Calculated properties

Compound; Symmetry; Case; Functional; Remark; Result
SiO2; P1; neutral vacancy on the silicon sublattice (V_{Si}) (site 3 of 3), 48-atom supercell, O-rich conditions; BEEF-vdW; doubtful: it includes the strain energy of another functional's geometry; defect formation enthalpy ΔHf 3.28 eV
(010)-oriented BaSn2Te3 surface; P-1; 7.0 Å thin film; HSE06; -; theoretical direct band gap 0.832 eV
AgBr3; R-3m; -; r²SCAN; -; atomic volume 31.3 Å3/atom
La6AlTe2; P-62m; (10-10) surface, 22.4 Å film; PBEsol; -; work function 2.97 eV